{"formula": "CoMnP2O8", "sg": "No. 11", "case": "(10-1) face, 2 O termination above O, from the bulk band edges", "xc": "r2SCAN+U", "electron affinity χ [eV]": 7.0}
{"formula": "CsB9H14", "sg": "P-1", "case": "(010) surface, ending in H over BH2, from the bulk band edges", "xc": "HSE06", "electron affinity χ [eV]": 1.5}
{"formula": "C4H14F2N2O10P2U2", "sg": "No. 2", "case": "(10-2) face, OF termination above 2 H, from the bulk band edges", "xc": "r2SCAN+rVV10", "electron affinity χ [eV]": 4.5}
{"formula": "RuP2O7", "sg": "No. 2", "case": "(010) face, O termination above O, from the bulk band edges", "xc": "HSE06", "electron affinity χ [eV]": 7.7}
{"formula": "chalcopyrite copper gallium sulfide", "case": "(101) face, S termination above Ga, S and Ga, from the bulk band edges", "xc": "r²SCAN", "electron affinity χ [eV]": 4.1}
{"formula": "lithium bifluoride (LiHF2)", "sg": "No. 166", "case": "(10-14) face, F termination above LiH, from the bulk band edges", "xc": "r²SCAN", "electron affinity χ [eV]": 0.8}
{"formula": "barium gallate (BaGa2O4)", "sg": "No. 36", "case": "(010) face, O termination above 2 Ga, from the bulk band edges", "xc": "HSE06", "electron affinity χ [eV]": 3.0}
{"formula": "BiS2", "sg": "C2/m", "case": "(001) surface, ending in S over Bi, from the bulk band edges", "xc": "HSE06", "electron affinity χ [eV]": 3.6}